Compound & Symmetry & Case & Theory & Remark & Result \\
\hline
GaInBAs$_{3}$ & P3m1 & - & DFT (PBEsol) & - & DOS within ~0.2 eV of E$_{F}$ 0.068 states/eV per atom \\
AlNbTiC(11$\bar{2}$0) & P$\bar{3}$m1 & 7.7-Å-thick slab & DFT (PBEsol) & - & DOS within ~0.2 eV of E$_{F}$ 0.662 states/eV per atom \\
Ti$_{4}$ZrN$_{5}$(001) & I4/m & 8.6-Å-thick slab & r2SCAN meta-GGA & - & DOS within ~0.2 eV of E$_{F}$ 0.452 states/eV per atom \\
ZrC (zirconium carbide) & - & (001)-oriented film, ca. 9 Å thick, outermost zirconium exchanged for niobium & MS2 & - & DOS within ~0.2 eV of E$_{F}$ 0.196 states/eV per atom \\
Rh (rhodium) & - & (311)-oriented film, ca. 11 Å thick, outermost rhodium exchanged for cobalt & r2SCAN meta-GGA & doubtful & DOS within ~0.2 eV of E$_{F}$ 1.242 states/eV per atom \\
L12 Pd$_{3}$Ti & Pm$\bar{3}$m & - & DFT (PBE) & doubtful & DOS within ~0.2 eV of E$_{F}$ 0.330 states/eV per atom \\
rock-salt hafnium nitride & - & - & DFT (PBEsol) & - & DOS within ~0.2 eV of E$_{F}$ 0.312 states/eV per atom; mean magnitude of the group velocity on the Fermi surface 10.72 10⁵ m/s \\
Cu3Ti-type SnCu$_{3}$(100) & - & 8.5-Å-thick slab & DFT (PBE) & - & DOS within ~0.2 eV of E$_{F}$ 0.315 states/eV per atom \\
MoGe & P6/mmm & - & DFT (PBE) & - & DOS within ~0.2 eV of E$_{F}$ 0.606 states/eV per atom \\
rutile tungsten dioxide(110) & P4$_{2}$/mnm & 14.0-Å-thick slab & r2SCAN meta-GGA & - & DOS within ~0.2 eV of E$_{F}$ 0.336 states/eV per atom \\
Sc2In & P63/mmc & - & DFT (PBEsol) & - & DOS within ~0.2 eV of E$_{F}$ 1.375 states/eV per atom \\
WHf & Cmmm & - & DFT (PBE) & - & DOS within ~0.2 eV of E$_{F}$ 1.187 states/eV per atom; mean magnitude of the group velocity on the Fermi surface 4.982 10⁵ m/s \\
PbAgY(10$\bar{1}$0) & P$\bar{6}$2m & 19.6-Å-thick slab & DFT (PBE) & - & DOS within ~0.2 eV of E$_{F}$ 0.282 states/eV per atom \\
VTiCN(110) & P4/mmm & 8.3-Å-thick slab & r2SCAN meta-GGA & - & DOS within ~0.2 eV of E$_{F}$ 0.587 states/eV per atom \\
TaHfSe$_{4}$ & P2/m & isolated sheet, 2 monolayers & DFT-LDA & - & DOS within ~0.2 eV of E$_{F}$ 0.386 states/eV per atom \\
Al$_{3}$Ru$_{2}$(001) & I4/mmm & 14.2-Å-thick slab & DFT (PBEsol) & doubtful & DOS within ~0.2 eV of E$_{F}$ 0.205 states/eV per atom \\
TiGeCSi & P3m1 & - & DFT (PBEsol) & - & DOS within ~0.2 eV of E$_{F}$ 0.139 states/eV per atom \\
NbSSe & R3m & - & DFT (PBE) & - & DOS within ~0.2 eV of E$_{F}$ 0.885 states/eV per atom; mean magnitude of the group velocity on the Fermi surface 2.336 10⁵ m/s \\
InAgAu$_{3}$(11$\bar{2}$0) & P3m1 & 6.9-Å-thick slab & DFT-LDA & doubtful & DOS within ~0.2 eV of E$_{F}$ 0.405 states/eV per atom \\
HfTiS2Se2 & P2/m & sheet, 1 layer & DFT (PBE) & doubtful & DOS within ~0.2 eV of E$_{F}$ 0.112 states/eV per atom \\
L10 iron platinum(110) & - & 5.7-Å-thick slab & DFT (PBEsol) & - & DOS within ~0.2 eV of E$_{F}$ 1.014 states/eV per atom; max. atomic spin moment m$_{s}$ 3.140 Bohr magnetons \\
LaSr & P$\bar{6}$m2 & - & DFT (PBEsol) & - & DOS within ~0.2 eV of E$_{F}$ 1.698 states/eV per atom; mean magnitude of the group velocity on the Fermi surface 2.301 10⁵ m/s \\
Fe$_{2}$CeSi$_{2}$ & I4/mmm & - & DFT-LDA & - & DOS within ~0.2 eV of E$_{F}$ 1.067 states/eV per atom \\
SnHf$_{3}$Se$_{8}$ & P$\bar{3}$m1 & isolated sheet, number of layers: 1 & DFT (PBEsol) & - & DOS within ~0.2 eV of E$_{F}$ 0.138 states/eV per atom \\
NiFe$_{2}$Ru(110) & P4/mmm & 4.2-Å-thick slab & r2SCAN meta-GGA & - & DOS within ~0.2 eV of E$_{F}$ 0.789 states/eV per atom; electron spin polarization in an energy window around E$_{F}$ -35.16 %; max. atomic spin moment m$_{s}$ 3.260 Bohr magnetons \\
GaInSc$_{4}$(11$\bar{2}$0) & P$\bar{6}$m2 & 5.0-Å-thick slab & DFT (PBE) & - & DOS within ~0.2 eV of E$_{F}$ 1.860 states/eV per atom \\
TiSi (titanium monosilicide) & - & (100)-oriented film, ca. 11 Å thick, outermost titanium exchanged for niobium & revPBE & - & DOS within ~0.2 eV of E$_{F}$ 0.600 states/eV per atom \\
PbBa(010) & Cmcm & 6.5-Å-thick slab & PW91 & - & DOS within ~0.2 eV of E$_{F}$ 0.282 states/eV per atom \\
Ba2N & R-3m & - & r2SCAN meta-GGA & - & DOS within ~0.2 eV of E$_{F}$ 0.552 states/eV per atom; mean magnitude of the group velocity on the Fermi surface 3.031 10⁵ m/s \\
Hf3CN2 & P-3m1 & (10-10) surface, 8.3 Å film & DFT (PBE) & - & DOS within ~0.2 eV of E$_{F}$ 0.345 states/eV per atom \\
MoW & Cmmm & - & RPBE & - & DOS within ~0.2 eV of E$_{F}$ 0.530 states/eV per atom; mean magnitude of the group velocity on the Fermi surface 7.837 10⁵ m/s \\
bcc iron(001) & - & 8.4-Å-thick slab & DFT (PBEsol) & - & DOS within ~0.2 eV of E$_{F}$ 1.385 states/eV per atom; electron spin polarization in an energy window around E$_{F}$ -27.09 %; max. atomic spin moment m$_{s}$ 2.880 Bohr magnetons \\